| compound | space group | functional | result |
|---|---|---|---|
| ordered Sn$_{0.25}$Ge$_{0.75}$Te$_{0.125}$S$_{0.125}$Se$_{0.75}$ | Cm | rVV10 | volumetric mass density 5.164 g cm⁻³; mean NN distance 2.628 Å; a-axis length 9.119 Å; lattice parameter b 8.071 Å; length of lattice vector c 12.26 Å; conventional-cell β 111.4 ° |
| ReMoWNbS$_{8}$ | Pmm2 | r²SCAN+rVV10 | volumetric mass density 6.237 g cm⁻³; mean NN distance 2.403 Å; a-axis length 3.239 Å; lattice parameter b 12.03 Å; length of lattice vector c 5.570 Å; mean interatomic distance between tungsten and its 6 nearest neighbouring atoms 2.412 Å |